Computed values

## SeSn (F4̄3m)
r²SCAN+rVV10 results
energy difference ΔE with respect to the Cmcm phase: 371.4 meV/atom

## PbFBr (P4/nmm)
RPA@r²SCAN results
energy difference ΔE with respect to the Cmcm phase: -95.61 meV/atom

## Ge₂Hf (I4/mmm)
WC results
remark: doubtful: it includes the strain energy of another functional's geometry
energy difference ΔE with respect to the Cmcm phase: 223.3 meV/atom

## AlCu (Pm3̄m)
RPA@r²SCAN results
energy difference ΔE with respect to the Cmcm phase: 38.68 meV/atom

## CaZn (P4/mmm)
RPA@r²SCAN results
energy difference ΔE with respect to the Cmcm phase: 23.11 meV/atom

## NbIr2Co (Ama2)
LDA results
remark: doubtful: it includes the strain energy of another functional's geometry
energy difference ΔE with respect to the Cmcm phase: 24.70 meV/atom

## FeHf₂Si (Amm2)
r²SCAN+rVV10 results
remark: doubtful: it includes the strain energy of another functional's geometry
energy difference ΔE with respect to the Cmcm phase: 69.07 meV/atom

## Cs₃FH₂ (I4/mmm)
PBEsol+D3 results
energy difference ΔE with respect to the Cmcm phase: 0.62 meV/atom
reciprocal of the direction-averaged inverse hole effective mass: 0.760 m_0